DFT results

ordered In0.6Al0.4P (C2/m), Si_Al, sublattice concentration 1/6; vdW-DF2 (remark: doubtful: the cells may differ in a second way, such as a distortion that only some of them made, so their differences needn't come from the stated change); density of states within about 0.4 eV of the Fermi level 0.299 states/eV per atom
C2TcU (Pnma), N_C (next to 2 Tc and 4 U), N doping level: 6.25%; PBEsol; density of states within about 0.4 eV of the Fermi level 1.185 states/eV per atom
N3NbTiZr (C2/c); vdW-DF; density of states within about 0.4 eV of the Fermi level 0.425 states/eV per atom
MnFe5PdNi3 (P4mm); OFR2; density of states within about 0.4 eV of the Fermi level 0.782 states/eV per atom; spin polarisation near the Fermi level -45.53 %; largest spin moment on one atom 3.340 μB